Computed values

Q: What does r2SCAN+rVV10 give for Cr(CO)6 adsorbate on the clean (110) surface of molybdenum (coverage 0.89 per nm², intact)?
A: The total Bader charge summed over the adsorbate atoms, net of nuclear charge is -3.20 e and the change in work function on adsorption (ΔΦ) is 0.28 eV.

Q: What does rev-vdW-DF2 give for Mo(HF)(NH)F2 on Mo/N-terminated β-Mo2N(001) (remark: some starts fell apart, so it may be short-lived)?
A: The q_Bader(ads) is -0.89 e, the adsorption-induced work function change at a coverage of one adsorbate per 1.08 nm² is 0.46 eV and the harmonic ν_max of the adsorbate is 3367 1/cm.

Task: estimate the rev-vdW-DF2 result for CH3NC(CH3)NCH on Ir(111).
Answer: q_Bader(ads) -0.33 e, adsorption-induced work function change at a coverage of one adsorbate per 1.03 nm² -1.73 eV and harmonic ν_max of the adsorbate 3055 1/cm

Q: What does r2SCAN+rVV10 give for the CO2 adsorption complex on an amorphous SiO2 surface carrying Si-CH3 groups (4.1 groups/nm²) (coverage 0.69 per nm², intact) (remark: one small patch, and a learned potential made the glass; at best metastable, as a reacted form is lower in r2SCAN+rVV10)?
A: The total Bader charge summed over the adsorbate atoms, net of nuclear charge is -0.01 e and the adsorption-induced vacuum level shift is 0.03 eV.

Q: What does rev-vdW-DF2 give for CNH adsorbed on the CN-precovered (6.4 nm⁻²), Al/Ni-terminated NiAl(110) surface (0.94 nm² cell) (remark: the layer rearranges into a higher form than its reference, and a lower one may exist)?
A: The q_Bader(ads) is -0.08 e, the ΔΦ_ads is -0.26 eV and the harmonic ν_max of the adsorbate is 3489 1/cm.

Q: What does r2SCAN+rVV10 give for RuO4/Cl/Si0.5Ge0.5(100)-(2×1) with 1 ML Cl, i.e. one Cl per surface dimer atom (coverage 0.82 per nm², intact) (remark: one random arrangement of the alloy; at best metastable, as a reacted form is lower in r2SCAN+rVV10; a bond of the surface opens)?
A: The total Bader charge summed over the adsorbate atoms, net of nuclear charge is -1.65 e and the adsorption-induced vacuum level shift is 0.03 eV.

Q: What does r2SCAN+rVV10 give for COS adsorbed on the clean C54 TiSi2(001) surface (coverage 0.64 per nm², intact) (remark: partly dissociated, with a bond stretched by over 18%; the thin slab distorts; the surface is metastable, as it has a lower form)?
A: The total Bader charge summed over the adsorbate atoms, net of nuclear charge is -2.21 e and the change in work function on adsorption (ΔΦ) is 0.28 eV.

Q: What does r2SCAN+rVV10 give for AlMe2Cl adsorbed on β-Si3N4(0001) with 6.0 F and 6.0 NH per nm² (coverage 0.67 per nm², intact)?
A: The total Bader charge summed over the adsorbate atoms, net of nuclear charge is 0.06 e and the adsorption-induced vacuum level shift is 0.29 eV.